r2SCAN+rVV10 predicts that 1T-ZrS2 (P-3m1) has a magnetization M of 0.00 μB per atom.

r2SCAN+rVV10 gives Li2Mg2O(O2)2 (P-3m1) a magnetization M of 0.00 μB per atom.

DFT-r2SCAN predicts that AgZnAlO3 (R3m) has a magnetization M of 0.00 μB per atom.

DFT-PBEsol predicts that Ti5WCuGe (Pmm2) has a magnetization M of 0.00 μB per atom.

r2SCAN+rVV10 predicts that TlNbS3 (Pnma) has a magnetization M of 0.00 μB per atom.

DFT-r2SCAN predicts that Cs2Se2O5 (C2/c) has a magnetization M of 0.00 μB per atom.

r2SCAN+rVV10 predicts that Sr(N3)Cl (P21/m) has a magnetization M of 0.00 μB per atom.

DFT-r2SCAN gives AuSbTe (C2/m) a magnetization M of 0.00 μB per atom.

r2SCAN+rVV10 predicts that CsScTe2 (R-3m) has a magnetization M of 0.00 μB per atom.

DFT-PBE predicts that Ni2PdSi (I4/mcm) has a magnetization M of 0.00 μB per atom.

DFT-PBE predicts that BaGa2Si2 (I4/mmm) has a magnetization M of 0.00 μB per atom.

DFT-r2SCAN gives Zr4C3O (Pm-3m) a magnetization M of 0.00 μB per atom.

DFT-r2SCAN gives TlSr2SbO6 (R-3) a magnetization M of 0.00 μB per atom.

DFT-r2SCAN predicts that CaC (Immm) has a magnetization M of 0.00 μB per atom.

DFT-r2SCAN predicts that Mn2Co3Ge (R-3m) has a magnetization M of 2.14 μB per atom.

DFT-r2SCAN gives Li2Ca3C4 (I4/mmm) a magnetization M of 0.00 μB per atom.

DFT-r2SCAN gives MoCoB4 (P-6m2) a magnetization M of 0.00 μB per atom.

DFT-r2SCAN predicts that Ac2MgZrO6 (R-3) has a magnetization M of 0.00 μB per atom.

DFT (LDA) predicts that MgTiIr2 (Fm-3m) has a magnetization M of 0.00 μB per atom.

r2SCAN+rVV10 gives SrSiH6 (R-3m) a magnetization M of 0.00 μB per atom.

DFT-PBEsol gives Li5Mg2In2Al (R-3m) a magnetization M of 0.00 μB per atom.

r2SCAN+rVV10 gives BiBr2Cl (Pnma) a magnetization M of 0.00 μB per atom.

DFT-r2SCAN predicts that MgAg2 (I4/mmm) has a magnetization M of 0.00 μB per atom.

DFT-r2SCAN gives Hf2S3 (R3m) (remark: the magnetic order is undecided) a magnetization M of 0.31 μB per atom.